Computed values

Compound	Space group	System	Method	Remark	Result
amorphous mixed oxide of indium, gallium and zinc in the atomic proportions 1:4:1	-	Ga atom (bonded to 4 O; 3.77 Å from the defect) at interstitial H (charge -1; as a hydroxyl; nearest metals Zn at 2.4 Å, Ga at 2.4 Å, Ga at 2.4 Å, Ga at 2.5 Å and Ga at 2.7 Å)	LAK on r2SCAN geometries	such values missed their lab check; a learned potential made the glass; metals trap two of the electrons, and in HSE06 such forms are almost never as stable as charge +1; includes a lasting rearrangement of the glass	quadrupole coupling C_Q of ⁷¹Ga -11.0 MHz
C	Fd3̄m	lattice vacancy paired with beryllium at a substitutional site (VC–BeC), net spin 0 μB at charge 0 and 1 μB at charge -1	HISS	-	mass-weighted displacement ΔQ between the charge states (0/-1) 1.00 amu^½ Å; largest displacement of an atom between the charge states (0/-1) 0.31 Å
clean Cu(100)	-	surface Cu atom (bonded to 8 Cu, and to N of the adsorbate; 0.1 Å above the adsorbate-free surface's top heavy atom; one of 4 alike) beside the adsorbed product of the step N2H4 → NH2* + NH2* (N2H4 dissociates at its N-N bond), coverage 0.99 per nm²	r2SCAN on r2SCAN+rVV10 geometries	the product may have lower forms	Bader charge of Cu (ground state) 0.22 e; Bader charge of Cu (with the core hole, counting its charge) 0.71 e
SiO₂ on 4H-SiC(0001) and (000-1)	-	O atom (bonded to 3 Si at 1.80 to 1.90 Å; 2.6 Å from the defect's centre; 0.4 Å into the 4H-SiC from the interface at the C face (000-1) of 4H-SiC) at a Si vacancy (charge +1; spin moment 1 μB; 1.4 Å into the 4H-SiC from the interface at the C face (000-1) of 4H-SiC) in a stack	PBEsol ΔSCF on HSE06 geometries	atoms' shifts narrowly missed their lab check; one small model of the interface; atoms move off their sites	initial-state part of the O 1s shift (relative to the same atom without the defect) 2.12 eV; final-state (screening) part of the O 1s shift (relative to the same atom without the defect) -0.47 eV
a shorted capacitor of tetragonal (P42/nmc) Hf0.5Zr0.5O2 (100) between O-ended IrO2(100) electrodes	-	8 cation planes thick, ordered alloy, clamped to the polar phase's lattice, pseudocubic indices, fourfold axis in the plane along the polar phase's long axis, rutile IrO2 strained to fit the film, abrupt single-domain model, at the narrower of its two interfaces	r2SCAN+rVV10	not checked against measurements; an electrode reconstructed; the film reconstructed here	areal density of contacts from the film's Zr to the electrode's O 6.3 per nm²; shortest length of contacts from the film's Zr to the electrode's O 2.10 Å; mean length of contacts from the film's Zr to the electrode's O 2.22 Å; areal density of contacts from the film's Zr to the electrode's Ir 8.8 per nm²; shortest length of contacts from the film's Zr to the electrode's Ir 2.77 Å; mean length of contacts from the film's Zr to the electrode's Ir 3.39 Å
the reaction Ru(PhEt)(chd)* → Ru(chd)* + PhEt* on Ru(0001) precovered with 3.8 NH per nm²	-	1.59 nm² cell, PhEt: ethylbenzene, chd: 1,3-cyclohexadiene	harmonic transition-state theory on r2SCAN+rVV10//rev-vdW-DF2	the same calculation in rev-vdW-DF2 missed its lab check on clean surfaces' barriers; may be too fast, as any rise to the separated fragments isn't counted	log10 of the forward rate constant in s⁻¹ (200 °C) 0.7; log10 of the forward rate constant in s⁻¹ (300 °C) 2.8; log10 of the forward rate constant in s⁻¹ (400 °C) 4.3
BaF₂	Fm3̄m	fluorite-type structure, in tension along [100], other stresses relaxed	RPBE	-	true tensile stress (at 15% tensile strain) 9.77 GPa
SiHI2 adsorbed on Si-terminated tetragonal MoSi2(112) precovered with 3.6 (Cp) per nm²	-	1.65 nm² cell	rev-vdW-DF2	the layer rearranges into a higher form than its reference, and a lower one may exist; the search may have missed a lower arrangement of the layer	net Bader charge on the adsorbate -0.18 e; work function change on adsorption 0.15 eV; highest harmonic wavenumber of the adsorbate 2092 cm-1
amorphous indium zinc oxide with an atomic In:Zn ratio of 1:5	-	O atom (neighbours Zn at 1.93 Å (which has 4 O), Zn at 1.94 Å (4 O), Zn at 2.01 Å (5 O), Zn at 2.18 Å (5 O)), defect-free, quenched sample 2, 1 eV broadening, energy scale calibrated to ZnO's measured peak	r2SCAN with half a core hole	such values missed their lab check; a learned potential made the glass	onset of the O K-edge absorption (where the cross-section reaches 0.25 Mb) 531.87 eV; centroid of the O K-edge absorption (over 528 to 548 eV) 538.71 eV; peak energy of the O K-edge absorption (1st of 4 peaks) 536.0 eV; peak energy of the O K-edge absorption (2nd of 4 peaks) 539.0 eV; peak energy of the O K-edge absorption (3rd of 4 peaks) 543.1 eV; peak energy of the O K-edge absorption (4th of 4 peaks) 547.4 eV
isolated (110)-oriented ZnO slab with 10 cation planes, cut from the F-43m zinc blende structure	-	indexed on a 4.5 × 4.5 × 4.5 Å cell, 2×2 cell, with 3 H2O taken up on each face per 58 Å² cell	r2SCAN+rVV10	this method missed its lab check	surface energy (mean of both faces, relative to the crystal and free H2O at 0 K) 0.16 J/m²; energy change from the bare film (per H2O taken up, negative if favorable) -1.438 eV
AlI₃ adsorbed on Al-terminated Al₃Ti(110) precovered with 10.0 Cl per nm²	-	1.4 nm² cell	optB88-vdW//rev-vdW-DF2	the same calculation in rev-vdW-DF2 missed its lab check on clean surfaces; the surface itself rearranges; the layer has a lower arrangement that the search missed; may include a further rebuilding of the surface	adsorption energy (negative if bound) -1.08 eV
TiN/o-Hf₀.₅Zr₀.₅O₂/TiN stack in short circuit ((001)-oriented Pca2_1 film, Ti-terminated (111) electrodes)	-	8 cation planes thick, ordered alloy, rock-salt TiN strained to fit the film, single domain, polarization counted from cubic fluorite, with Ge in place of all the outermost cations at its top interface, polarized away from the top interface	spin-polarized r2SCAN+rVV10 on geometries relaxed without spin	the same calculation in HSE06 missed its lab check; an interface reacted; the film became distorted at an interface	electron barrier (interface that the polarization points away from) 2.36 eV; electron barrier (interface that the polarization points toward) 0.48 eV; hole barrier (interface that the polarization points away from) 2.28 eV; hole barrier (interface that the polarization points toward) 4.16 eV
SiClI₃* → SiClI₂* + I* on the Si-terminated Mo₅Si₃(110) surface	-	-	optB88-vdW//rev-vdW-DF2	not checked against measurements	reaction energy (each species adsorbed separately) -0.53 eV
Nb_2/α-Al₂O₃(0001) (clean surface)	-	lowest form found, unreacted with the surface	rev-vdW-DF2	the same calculation in r2SCAN+rVV10 missed its lab check	binding energy per atom against isolated adatoms (positive if bound) 0.88 eV; energy to detach one atom as an isolated adatom 1.76 eV; energy per atom relative to the bulk metal 3.02 eV
hydroxylated monoclinic HfO2(-111), with 2.3 terminal OH and 2.3 bridging OH per nm²	-	band of the antisymmetric In-C stretch of CH3 bonded to In (one mode per cell) at the reacting site after the step O-H* + InMe3 → O-InMe2* + CH4, 1.3 nm² cell	PBEsol	another conformer than in r2SCAN+rVV10; the product may have lower forms	mean length of the stretching bonds 2.141 Å
intermediate of the gas-phase ligand exchange Cu(hfac)(cod) + BH3 → CuH(cod) + BH2OC(CF3)(CHC(CF3)(O))	-	singlet, with both the old and the new bonds; cod: 1,5-cyclooctadiene, hfac: hexafluoroacetylacetonate	ωB97X-D3(BJ)	-	Cu-O distance (bond that the reaction breaks) 2.05 Å; Cu-O Mayer bond order (bond that the reaction breaks) 0.31; B-H distance (bond that the reaction breaks) 1.27 Å; B-H Mayer bond order (bond that the reaction breaks) 0.64; Cu-H distance (bond that the reaction forms) 1.69 Å; Cu-H Mayer bond order (bond that the reaction forms) 0.34